| Crystal | Symmetry | Case | Functional | Remark | Result |
|---|---|---|---|---|---|
| ordered In0.25Al0.75P | P-4m2 | tin-for-indium substitution, 1 of 4 replaced | LAK | - | theoretical width of the largest electronic gap close to E_F 2.058 eV; theoretical ε(lowest unoccupied) − ε(highest occupied) 0.000 eV |
| ordered Mg2Sn1.5Ge1.5O8 | P3m1 | neutral vacancy on the oxygen sublattice (next to 3 Ge and 1 Mg), 26-atom cell, chemical potentials of the pure elements | DFT (LDA) | doubtful: it includes the strain energy of another functional's geometry | formation energy 5.6 eV |
| ZnCd3Mg2S6 | P3m1 | indium-for-cadmium substitution (site 1 of 3), 1 of 12 replaced | DFT-r2SCAN | - | lattice parameter a 4.056 Å; lattice parameter c 19.94 Å; average distance from the dopant site to its 4 nearest neighbors 2.603 Å; lattice volume change on a per-atom basis 0.740 % |
| HfIn2SiO7 | Cm | - | HISS | - | theoretical minimum direct band gap 5.400 eV; harmonic average of the effective mass of holes over crystal directions 2.491 m_0 |
| Ga2InAu2 | P6_3/mmc | neutral antisite gallium on the indium sublattice, 30-atom cell, chemical potentials of the pure elements | DFT-r2SCAN | - | formation energy 0.3 eV |
| AlPd3La2Si4 | P-4m2 | - | r²SCAN+SOC | - | DOS within ~0.4 eV of E_F 0.316 states/eV per atom |
| GaCs3P2 | P2_1/c | cadmium-for-gallium substitution (site 1 of 2), 1 of 8 replaced | SevenNet-l3i5 (machine-learned potential) | - | substitution energy E_sub 1.1 eV |
| L10 CuAu | - | manganese-for-copper substitution, 1 of 16 replaced | DFT (LDA) | doubtful: it includes the strain energy of another functional's geometry | substitution energy E_sub 0.6 eV |
| YAuIn | P-62m | (10-10) surface, 13.2 Å film | DFT-HSE06 | doubtful: it includes the strain energy of another functional's geometry | E_surf 1.4 J m-2 |
| Ni8N(111) surface | Fm-3m | 8.2 Å thick | HISS | - | maximum spin magnetic moment on a single atom 0.970 μ_B |
| SrBa2S3 | - | film with its surfaces parallel to the (100) planes, roughly 11 Å in thickness, a {110} face of the cubic parent, outermost barium substituted with lead | HISS | - | theoretical bandgap 1.8 eV |
| MgO8Cl2 | P2_1/c | selenium-for-chlorine substitution, 1 of 8 replaced | DFT (LDA) | - | net μ_spin per cell 1 μ_B; maximum spin magnetic moment on a single atom 0.581 μ_B |